Simulation summary

Calculations on a dilute Cu solute in pyrite-type PtBi2 (Pa-3) with r2SCAN+rVV10 (remark: it replaces Pt; with a chemical potential of -0.8 eV for the replaced atom) yield a heat of solution from its element of 0.61 eV.
With DFT (r2SCAN), we obtain for interstitial Zn (Zn_i) diffusion in bixbyite In2O3 (q = +2) (remark: this method missed its lab check) a migration barrier (in all three dimensions) of 0.45 eV.
Calculations on Cu on Al's site in Cu2Al2Te3S (C2) with r2SCAN+rVV10 with HSE06 band edges (remark: further charges may be stable) yield a transition level above valence band (-1/-2) of 1.16 eV and a transition level below conduction band (-1/-2) of 0.90 eV.
With r2SCAN+rVV10, we obtain for KHg2F6 (C2/m, monoclinic) a nearest neighbours (Hg–F) of 2.01 Å and a nearest neighbours (K–F) of 2.59 Å.
Calculations on a random alloy of Zr5Ag0.214Al0.786Sb3 (P63/mcm) with DFT (r2SCAN) yield a mean nearest neighbour distances (Zr–Ag) of 2.83 Å, a mean nearest neighbour distances (Zr–Al) of 2.77 Å, a mean nearest neighbour distances (Ag–Ag) of 3.01 Å, a mean nearest neighbour distances (Ag–Al) of 2.89 Å and a mean nearest neighbour distances (Al–Al) of 2.94 Å.
Calculations on a native Mo interstitial in 2H-MoSe2 (in the growth that favours it most) with r2SCAN+rVV10 with HSE06 band edges (remark: further charges may be stable; The perfect crystal gains by a distortion that a defect or a carrier set off in another calculation, so it is probably unstable at 0 K, and these numbers are for the undistorted form) yield a formation energy with Fermi level at valence band top (charge +4) of 1.31 eV, a formation energy with Fermi level at valence band top (charge +3) of 1.17 eV, a formation energy with Fermi level at valence band top (charge +2) of 1.29 eV, a formation energy with Fermi level at valence band top (charge +1) of 2.05 eV and a formation energy with Fermi level at valence band top (charge -4) of 9.84 eV.
With hybrid DFT (HSE06), we obtain for a H-on-O substitution in cubic Sc2O3 (Ia-3, cubic) a transition level above valence band (+1/0) of 5.11 eV, a transition level below conduction band (+1/0) of 0.61 eV, a transition level above valence band (0/-1) of 5.43 eV and a transition level below conduction band (0/-1) of 0.29 eV.
With DFT (r2SCAN), we obtain for a pair made of a B-on-Si substitution and a C vacancy defect in zinc-blende SiC (remark: at or just beyond a band edge in HSE06) a transition level above valence band (+1/0) of 1.83 eV.
With r2SCAN+rVV10 with HSE06 band edges, we obtain for Si vacancy in orthorhombic SiAs2 (Pbam) (site 4h at 0.19 0.76 0.5) (remark: further charges may be stable) an emission width at 300 K (hole capture at charge -2) of 0.18 eV.
Calculations on Hg on S's site in Rb2Hg3S4 (Ibam) (in the growth that favours it most) with r2SCAN+rVV10 with HSE06 band edges (remark: further charges may be stable) yield a formation energy with Fermi level at valence band top (charge +2) of -1.62 eV, a formation energy with Fermi level at valence band top (charge +1) of 0.00 eV, a formation energy with Fermi level at valence band top (charge 0) of 1.45 eV, a formation energy with Fermi level at valence band top (charge -1) of 3.91 eV, a formation energy with Fermi level at valence band top (charge -2) of 5.87 eV and a formation energy with Fermi level at valence band top (charge -3) of 8.70 eV.
Calculations on a N-on-O substitution in Sr3MgPtO6 (R-3c, rhombohedral) with hybrid DFT (HSE06) yield a transition level above valence band (+1/0) of 0.86 eV, a transition level below conduction band (+1/0) of 3.63 eV, a transition level above valence band (0/-1) of 2.07 eV and a transition level below conduction band (0/-1) of 2.42 eV.
With DFT (r2SCAN), we obtain for a Fe2Co2Ge(10-11) slab (R-3m, rhombohedral) (Ge-terminated, with Fe beneath) a work function of 4.62 eV.